First-principles data

rVV10 run on rucklidgeite (PbBi2Te4), two-dimensional crystal, 2L finished: VBM depth below vacuum = 5.18 eV